A Zn atom (bonded to 4 O; to 5 O without the defect; 1.84 Å from the defect) at an O vacancy (charge 0; the missing O was bonded to 2 In and 2 Zn; nearest metals In at 1.4 Å, Zn at 1.8 Å, In at 2.4 Å, Zn at 2.8 Å and In at 3.8 Å) in amorphous InGaZnO$_{4}$ (a-InGaZnO$_{4}$) was studied in DFT (r2SCAN) (remark: not checked against measurements; a learned potential made the glass; with the core hole its sign may differ), where its ΔE$_{B}$(Zn 1s, initial state) with respect to the pristine-film Zn average equals 0.36 eV and its initial-state ΔBE(Zn 1s) vs. the same atom without the defect equals 0.43 eV.